Calculated properties

Within RPBE on r²SCAN geometries, Au on O's site in IrO2 in P42/mnm (remark: not checked against measurements) is found to have an Au impurity formation energy, referenced to bulk Au and O2 of 6.38 eV.
A Cl atom (bonded to Al of the surface; one of 2 alike) of intact adsorbed Si2Cl6 on clean Al(111) (0.91 nm⁻² coverage) was studied in RPBE ΔSCF on r²SCAN+rVV10 geometries (remark: not checked against measurements; partly dissociated, with a bond stretched by over 18%; at best metastable, as a reacted form is lower), where its BE(Cl 2p3/2) + Φ(adsorbate-free surface) − BE(Cl 2p3/2, Cl bonded to Si in Si2Cl6 gas) equals -3.64 eV.
Within HSE06 on r²SCAN+rVV10 geometries, polar orthorhombic Hf0.5Zr0.5O2 (space group Pca2_1) with 3.12% of the cations replaced by La and 1.56% of the anions replaced by H (zero pressure, single Zr16Hf15LaO63H SQS realization, lowest switching path found with all atoms free to move independently, 32 f.u.) is found to have a calculated bandgap (at the transition state) of 5.53 eV.
Within r²SCAN+rVV10, a single Pb adatom on W(110) (remark: this method missed its lab check on barriers) is found to have a ΔE_hop, easy direction of 0.329 eV.
a single Nb adatom on Au(111) was studied in r²SCAN+rVV10 (remark: the adatom is metastable, as it's lower once it enters or rearranges the surface), where its minimum adatom–Au distance in the ground-state adsorption geometry equals 2.58 Å, its height above the topmost atom of the clean surface at the most stable adsorption site equals 1.74 Å, its Bader charge at the most stable site equals 1.12 e and its adatom local spin magnetic moment, magnitude, by Hirshfeld analysis at the energetically most favorable site equals 2.18 Bohr magnetons.
A nitrogen–vacancy defect pair (N_O–v_O) in HfSiO4 in I41/amd (lowest formation energy configuration for each q) was studied in HSE06 (remark: the supercell may bias an open shell's anisotropy; not checked against measurements), where its hydrostatic strain-induced shift in formation energy for charge state q = +2 at ΔV/V = -1.5%, with E_F at the valence band maximum equals 95 meV, its hydrostatic strain-induced shift in formation energy for charge state q = +2 at ΔV/V = +1.5%, with E_F at the valence band maximum equals -103 meV, its ΔE_form (-2% biaxial strain, (001) plane, q = +2, E_F at VBM) equals 196 meV, its ΔE_form (+2% biaxial strain, (001) plane, q = +2, E_F at VBM) equals -211 meV, its ΔE_form (-1% strain, uniaxial stress ∥ [100], q = +2, E_F at VBM, most stable orientation) equals -67 meV and its ΔE_form (+1% strain, uniaxial stress ∥ [100], q = +2, E_F at VBM, most stable orientation) equals -175 meV.
Within optB88-vdW//rev-vdW-DF2, the reaction Al(C2H5)(hfac)* → Al(C2H5)* + hfac* on Al/Cu-terminated θ-CuAl2(101) (hfac: hexafluoroacetylacetonate) (remark: this method puts whole depositions too far uphill; the surface itself rearranges) is found to have a reaction energy at infinite separation of the adsorbed species of 1.07 eV.
Ta on Al's site in Al2SbAs in P-4m2 (an ordered alloy) was studied in DD-RSH-CAM, where its ZPL of the conduction-band-to-defect transition (initial charge state +1) equals 0.86 eV, its relaxation energy for electron capture in charge state +1 equals 0.12 eV, its average phonon energy for electron capture in charge state +1 equals 32 meV, its HR factor S, lower limit (e⁻ capture, charge state +1) equals 3.8, its classical ΔE_b for nonradiative electron capture at charge +1 equals 1.12 eV and its peak photon energy emitted if electron capture by the +1 charge state is radiative equals 0.74 eV.
A Ga atom (neighbours O at 1.84, 1.85 and 1.92 Å; H at 1.55 Å; nearest metal Ga at 2.99 Å; 1.55 Å from the defect) at an O vacancy holding one H (charge -1; as H on metal; the missing O was bonded to 1 In, 1 Ga and 1 Zn; nearest metals Ga at 1.7 Å, In at 2.2 Å, Zn at 2.4 Å, Zn at 3.1 Å and Zn at 3.2 Å) in In-Ga-Zn oxide (amorphous, 1:1:2 metal atomic ratio) was studied in r²SCAN ΔSCF (remark: not checked against measurements; a learned potential made the glass; it may ionize in a larger cell; metals trap two of the electrons, and in HSE06 such forms are almost never as stable as charge +1; without the cell's charged background, about 0.2 eV higher per unit of positive charge), where its ΔBE(Ga 2p) relative to the Ga mean in the defect-free film equals -0.16 eV.
Within HSE06 on r²SCAN geometries, Te-doped β-Ga2O3 (C2/m, 4.17% of Ga sites substituted, 1.6×10²¹ cm⁻³) (charge-neutral periodic doping, site bonded to 6 oxygen atoms, cell fixed to the undoped r2SCAN lattice, dopant site symmetry m, no spin-orbit interaction) (remark: not checked against measurements; another form is close in energy, and other methods may prefer it) is found to have a calculated band center of the majority-spin Te p states within the gap relative to E_VBM of 3.59 eV, a calculated minimum energy of the majority-spin Te p impurity band in the band gap, measured from the valence-band edge of 3.50 eV, a calculated highest energy of the majority-spin Te p-like gap state above the top of the valence band of 3.69 eV, a filling fraction of the majority-spin Te p impurity level within the gap of 100 % and a fraction of the majority-spin Te p in-gap state localized on Te of 55 %.
Within HSE06 on r²SCAN geometries, an O atom (bonded to 1 Ga and 2 Zn; 3.45 Å from the defect) at an O vacancy (charge +2; the missing O was bonded to 4 Zn; nearest metals Zn at 2.1 Å, Zn at 2.6 Å, Zn at 2.7 Å, Zn at 2.8 Å and Zn at 3.4 Å) in amorphous Ga-Zn oxide (Ga:Zn = 1:5) (remark: such values missed their lab check; a learned potential made the glass) is found to have a ¹⁷O C_Q of 4.67 MHz.
Within ωB97X-D3(BJ), the abstraction SiCl(CH3)3(g) + Cl(g) → SiCl(CH2)(CH3)2(g) + HCl(g) is found to have an internuclear separation of the reacting C–H bond in the first reactant of 1.10 Å, a C-H Mayer BO (reacting bond, reactant 1) of 0.93 and a Hirshfeld charge q(C) at the first reactant's reaction site of -0.24 e.
1.9 F/nm² adsorbed on the initially bare 4H-SiC (11-20) surface (lateral cell area of 1.07 nm²) was studied in r²SCAN+rVV10 (remark: this method missed its lab check on level shifts), where its change in vacuum level on surface modification, aligned to the potential in the slab interior equals 0.28 eV.
Within r²SCAN+rVV10, the reaction La-O + HCl → La-Cl + H-O of one molecule with one La-O bond in amorphous La2Hf2O7 network (at one typical 2.55 Å bond of the attacked LaO8 unit, leaving-group O attached to 1 Hf and 3 La, its other bonds at 101°, 111° and 115° to this one) (remark: this method missed its lab check on reaction energies; a learned potential made the glass; other bonds change too; the search is unsure in glasses with a metal; the molecule falls apart with no barrier; the attacked bond doesn't fully break; includes a lasting rearrangement of the glass) is found to have a ΔG_rxn (25 °C, each gas at 1 bar) of 0.26 eV, a ΔG_rxn (400 °C, each gas at 1 bar) of 0.83 eV and a ΔG_rxn (900 °C, each gas at 1 bar) of 1.57 eV.
An aluminum–tin defect pair (Al_C–Sn_C) in C in Fd-3m (charge 0, spin 1/2, about Cs symmetry, nucleus: C with 4 C at 1.50 to 1.62 Å and 1 Al at 2.11 Å, 2.98 Å from the atom with the most spin, mean of 2 alike) was studied in r²SCAN on HSE06 geometries (remark: in a test radical the isotropic part was over 25% off the all-electron value), where its isotropic ¹³C hyperfine coupling constant equals -15.0 MHz and its b(¹³C) (where A∥ = a + 2b) equals 1.17 MHz.
Within r2SCAN, arsenic at the silicon position (As_Si) in β-Si3N4 (q = -3, As displaced from the lattice site on relaxation, similar to a vacancy–interstitial complex) is found to have a d(As–N) for the nearest N atom among the neighbours of As and of its original site of 1.94 Å, an As–N stretching force constant for the nearest N among the neighbors of As and of its initial site of 12.4 eV/Å², a d(As–N) for the 2nd closest N neighboring As or its starting site of 1.96 Å, a spring constant for stretching between arsenic and the 2nd closest nitrogen atom adjacent to it or to its initial position of 8.2 eV/Å², a d(As–Si) for the nearest Si atom among the neighbours of As and of its original site of 2.39 Å and an As–Si stretching force constant for the nearest Si among the neighbors of As and of its initial site of 4.9 eV/Å².
Within RPBE//r²SCAN+rVV10, the removal of one surface atom as ZnBr2(g) on HBr/a-InGaZnO4 (coverage 7.7 nm⁻², clean starting surface) (lateral cell area of 1.16 nm²) (remark: not checked against measurements; a rebuilt layer, which a real surface needn't reach; an upper bound; one patch of a glass that a learned potential made) is found to have an E_removal (easiest site found, any ligands from the surface) of 0.16 eV.
Within DD-RSH-CAM, the palladium interstitial (Pd_i) in Pb2ZrTiO6 in R3m (remark: a further charge may be stable; a lower state may be missing; this method missed its lab check) is found to have a highest stable defect charge state of 4 e and a lowest stable net charge of 0.00 e.
The reaction Si-O + H2 → Si-H + H-O of one molecule with one Si-O bond in amorphous SiOₓ with x = 1.5 (modelled as Si44O66) (at one 1.6 Å bond picked as typical, with the attacked Si bonded to 4 O, and the leaving O to 2 Si at an angle of 156° to the bond) was studied in PBE0-D3(BJ) on r²SCAN+rVV10 geometries (remark: the glass is a bond-switching model; the attacked bond doesn't fully break; a higher saddle may lie on the way), where its calculated supercell bandgap at the Γ point in the transition state equals 4.47 eV.
Within r2SCAN, S diffusion along the Σ7 (21-30)[0001] symmetric tilt grain boundary in hcp Ru (remark: this method missed its lab check; may depend on the cell's width) is found to have a [4-510] diffusion activation energy, migration plus any defect formation of 3.31 eV, a minimum activation energy over directions, referenced to bulk diffusion of -1.75 eV and an activation energy in the easiest direction minus the bulk value, plus the segregation energy of -4.20 eV.
Within rev-vdW-DF2, an ordered monolayer of the sulfonic acid C6H6O3S (R-SO3H → RSO3* + H*, R = phenyl, H* on a surface anion) on clean h-La2O3(0001) surface (2.99 molecules per square nanometre, with 2 in the computational cell) (remark: includes a rearrangement of the surface) is found to have an average number of bonds formed with the substrate of 4.5 per molecule and an average adsorbate–substrate bond length d(O–La) of 2.81 Å.
Within G0W0@ωB97X-D3(BJ)//ωB97X-D3(BJ), gaseous Fe(C2H4)(CO)4 (name: tetracarbonyl(ethylene)iron) (remark: not checked against measurements) is found to have a binding energy of occupied level 13 counted down from the HOMO, degenerate levels counted once of 16.3 eV, a binding energy of occupied level 14 counted down from the HOMO, degenerate levels counted once of 16.8 eV, a binding energy of occupied level 15 counted down from the HOMO, degenerate levels counted once of 17.0 eV, a binding energy of occupied level 16 counted down from the HOMO, degenerate levels counted once of 18.8 eV, a binding energy of occupied level 17 counted down from the HOMO, degenerate levels counted once of 19.3 eV and a binding energy of occupied level 18 counted down from the HOMO, degenerate levels counted once of 19.6 eV.
An In atom (bonded to 5 O; to 6 O without the defect; 2.42 Å from the defect) at an O vacancy (charge +2; the missing O was bonded to 3 In; nearest metals In at 2.2 Å, In at 2.4 Å, In at 2.6 Å, In at 3.0 Å and In at 3.4 Å) in amorphous form of In2O3 was studied in LAK on r²SCAN geometries (remark: such values missed their lab check, which had only other elements; a learned potential made the glass), where its indium-115 quadrupolar coupling C_Q equals 229 MHz.
An O atom (of a hydroxyl; neighbours Zn at 1.99 Å (which has 4 O), Zn at 2.01 Å (4 O), Zn at 2.03 Å (5 O); H at 0.985 Å; 0.99 Å from the defect) at interstitial H (charge +1; as a hydroxyl; nearest metals Zn at 2.4 Å, Zn at 2.4 Å, Zn at 2.4 Å, Ga at 2.6 Å and Zn at 2.8 Å) in amorphous GaZnO_x (Ga/Zn = 1/2) (broadening of 1 eV, energy axis shifted so the ZnO peak matches experiment) was studied in r²SCAN with half a core hole (remark: such values missed their lab check; a learned potential made the glass; includes a lasting rearrangement of the glass), where its photon energy at which the O K-edge absorption cross section first reaches 0.25 Mb equals 534.13 eV, its center of gravity of the O K-edge absorption from 528 to 548 eV equals 540.67 eV, its E_peak (O K-edge XAS, peak 1 of 2) equals 538.6 eV and its O K-edge NEXAFS peak energy (2nd peak out of 2) equals 541.0 eV.
Within HSE06 on r²SCAN+rVV10 geometries, NaCl-type Al0.67Sc0.33N with silicon substituting for 4.17% of the cations and carbon for 4.17% of the anions (fully relaxed, single Al30Sc16Si2C2N46 SQS) (remark: the same calculation in r2SCAN+rVV10 missed its lab check) is found to have a ΔE relative to wurtzite of 164.3 meV per formula unit.
Within PBEsol on r²SCAN geometries, Te_S at the (111) intrinsic stacking fault in ZnS in F-43m (defect charge of 0) (remark: not checked against measurements) is found to have an E_seg at the site nearest the fault plane, negative for binding of -0.007 eV and a ΔE_seg (most favorable site near the fault, negative = segregation favored) of -0.007 eV.
Within transition-state theory on rev-vdW-DF2//r²SCAN+rVV10, the etch step (*Ge)GeF3 → *GeF + GeF2(g) (GeF2 leaving; once the site has reacted with 2 HF) on Ge(111) surface with each topmost Ge atom bonded to one H atom (periodic slab with a lateral area of 1.25 nm²) (remark: r2SCAN+rVV10 missed its lab check on barriers) is found to have a log10(k/s⁻¹) for barrier crossing at 25 °C of 2.4, a log10(k/s⁻¹) for barrier crossing at 250 °C of 7.3 and a log10(k/s⁻¹) for barrier crossing at 600 °C of 9.9.
Within r2SCAN, an O atom (bonded to 1 In and 2 Ga; 2.94 Å from the defect) at interstitial H (charge +1; as a hydroxyl; nearest metals Ga at 2.4 Å, Zn at 2.5 Å, In at 2.6 Å, In at 2.8 Å and Zn at 3.4 Å) in In-Ga-Zn oxide (amorphous, 1:4:1 metal atomic ratio) (remark: not checked against measurements; a learned potential made the glass; without the cell's charged background, about 0.2 eV higher per unit of positive charge; with the core hole its sign may differ) is found to have an initial-state O 1s core-level shift (CLS) from the mean O binding energy in the defect-free film of -0.24 eV and a defect-induced initial-state shift in the O 1s binding energy of the same atom of 0.19 eV.
Within a mean-field microkinetic model on optB88-vdW//rev-vdW-DF2 (worse than guessing on published processes), the Cu(acac)2/H2O2 thermal ALD process for Cu on Cu(111) (doses: 10 Pa for 2 s then 100 Pa for 10 s, with 5 s purges, acac: acetylacetonate) (remark: this model missed its lab check; the precursor already loosens a ligand as it lands; the model has no sink for the precursor's carbon, so any that stays limits growth; saturation is unsure, as dense layers rebuild the surface) is found to have a minimum temperature of the ALD window, scanned from 50 to 400 °C of 125 °C.
An O atom (bonded to 3 In at 2.07 to 2.15 Å) in amorphous InZnO_x (In/Zn = 2/1) (pristine, quenched model 3) was studied in r2SCAN (remark: such values missed their lab check; a learned potential made the glass), where its ¹⁷O C_Q equals 4.54 MHz and its EFG tensor asymmetry equals 0.35.
A copper–vacancy defect pair (Cu_Zn–v_Zn) in ZnO (total magnetic moment 3 μB for q = 0 and 2 μB for q = -1) was studied in HISS (remark: such values missed their lab check), where its emission linewidth at 0 K for electron capture by the 0 charge state equals 0.48 eV.
a shorted MIM capacitor with a wurtzite Al0.67Sc0.33N(0001) dielectric and Pt(111) electrodes (8 cation planes thick, ordered alloy (minority cations in zigzag chains), epitaxially strained fcc Pt, ideally abrupt interfaces, single polar domain, Al as the top electrode's first atomic plane, P down, away from the top interface) was studied in r²SCAN+rVV10 (remark: not checked against measurements; an electrode reconstructed), where its normal component of the zero-field polarization for the geometry of the film's central layers, measured from the centrosymmetric layered hexagonal structure equals 107.1 μC/cm2, its electric flux density at the center of the film equals 107.2 μC/cm2 and its out-of-plane strain at the film center relative to bulk with the same in-plane lattice parameters equals 0.1 %.